First-principles data

* N2 adsorbed on Mo(321): detailed balance with unit sticking on optB88-vdW//rev-vdW-DF2 (remark: the same calculation in rev-vdW-DF2 missed its lab check on binding energies) log10 of the desorption rate constant in s⁻¹ (200 °C) -2.1, log10 of the desorption rate constant in s⁻¹ (300 °C) 1.2, log10 of the desorption rate constant in s⁻¹ (400 °C) 3.5
* Ni(CH2CHCH2)Cp adsorbed on Al/Ni-terminated NiAl(110): detailed balance with unit sticking on optB88-vdW//rev-vdW-DF2 (remark: the same calculation in rev-vdW-DF2 missed its lab check on binding energies) log10 of the desorption rate constant in s⁻¹ (200 °C) 9.9, log10 of the desorption rate constant in s⁻¹ (300 °C) 11.0, log10 of the desorption rate constant in s⁻¹ (400 °C) 11.7
* AlCpI2 adsorbed on Al-terminated Al3Ti(110): detailed balance with unit sticking on RPBE//rev-vdW-DF2 (remark: the same calculation in rev-vdW-DF2 missed its lab check on binding energies; some starts fell apart, so it may be short-lived) log10 of the desorption rate constant in s⁻¹ (200 °C) 7.7, log10 of the desorption rate constant in s⁻¹ (300 °C) 9.4, log10 of the desorption rate constant in s⁻¹ (400 °C) 10.6
* Si-terminated PtSi(011) slab (axes b < a < c) carrying adsorbed H2O: detailed balance with unit sticking on optB88-vdW//rev-vdW-DF2 (remark: the same calculation in rev-vdW-DF2 missed its lab check on binding energies) log10 of the desorption rate constant in s⁻¹ (200 °C) 10.7, log10 of the desorption rate constant in s⁻¹ (300 °C) 11.5, log10 of the desorption rate constant in s⁻¹ (400 °C) 12.0
* SiF2 adsorbed on Si-terminated Mo3Si(110): detailed balance with unit sticking on optB88-vdW//rev-vdW-DF2 (remark: the same calculation in rev-vdW-DF2 missed its lab check on binding energies) log10 of the desorption rate constant in s⁻¹ (200 °C) -2.9, log10 of the desorption rate constant in s⁻¹ (300 °C) 0.5, log10 of the desorption rate constant in s⁻¹ (400 °C) 2.8
* CH2CCH2 adsorbed on the (110) facet of tetragonal-phase MoSi2 terminated by molybdenum and silicon: detailed balance with unit sticking on r2SCAN+rVV10//rev-vdW-DF2 (remark: the same calculation in rev-vdW-DF2 missed its lab check on binding energies) log10 of the desorption rate constant in s⁻¹ (200 °C) -9.5, log10 of the desorption rate constant in s⁻¹ (300 °C) -4.7, log10 of the desorption rate constant in s⁻¹ (400 °C) -1.4
* cyclo[C(CH2CH3)CH2CH2CH2CH] surface species on iridium (211): detailed balance with unit sticking on RPBE//rev-vdW-DF2 (remark: the same calculation in rev-vdW-DF2 missed its lab check on binding energies) log10 of the desorption rate constant in s⁻¹ (200 °C) 9.8, log10 of the desorption rate constant in s⁻¹ (300 °C) 11.3, log10 of the desorption rate constant in s⁻¹ (400 °C) 12.2
* adsorbed I atom on NiSi(111) with mixed Ni–Si termination: detailed balance with unit sticking on optB88-vdW//rev-vdW-DF2 (remark: the same calculation in rev-vdW-DF2 missed its lab check on binding energies) log10 of the desorption rate constant in s⁻¹ (200 °C) -15.4, log10 of the desorption rate constant in s⁻¹ (300 °C) -10.3, log10 of the desorption rate constant in s⁻¹ (400 °C) -6.7
* RhF6 adsorbed on the Rh(111) surface: detailed balance with unit sticking on optB88-vdW//rev-vdW-DF2 (remark: the same calculation in rev-vdW-DF2 missed its lab check on binding energies) log10 of the desorption rate constant in s⁻¹ (200 °C) -29.3, log10 of the desorption rate constant in s⁻¹ (300 °C) -21.5, log10 of the desorption rate constant in s⁻¹ (400 °C) -16.0
* Ru(Me-amd)2(CO)2 adsorbed on Ru(10-15), Me-amd: N,N'-dimethylacetamidinate: detailed balance with unit sticking on r2SCAN+rVV10//rev-vdW-DF2 (remark: the same calculation in rev-vdW-DF2 missed its lab check on binding energies; some starts fell apart, so it may be short-lived) log10 of the desorption rate constant in s⁻¹ (200 °C) -43.3, log10 of the desorption rate constant in s⁻¹ (300 °C) -31.3, log10 of the desorption rate constant in s⁻¹ (400 °C) -23.0
* TaI4 adsorbed on Al-terminated Al3Ta(110): detailed balance with unit sticking on RPBE//rev-vdW-DF2 (remark: the same calculation in rev-vdW-DF2 missed its lab check on binding energies) log10 of the desorption rate constant in s⁻¹ (200 °C) -2.0, log10 of the desorption rate constant in s⁻¹ (300 °C) 1.4, log10 of the desorption rate constant in s⁻¹ (400 °C) 3.8
* CH2CCH2(ads) on IrAl(110) with Al/Ir termination: detailed balance with unit sticking on optB88-vdW//rev-vdW-DF2 (remark: the same calculation in rev-vdW-DF2 missed its lab check on binding energies) log10 of the desorption rate constant in s⁻¹ (200 °C) 0.2, log10 of the desorption rate constant in s⁻¹ (300 °C) 3.3, log10 of the desorption rate constant in s⁻¹ (400 °C) 5.4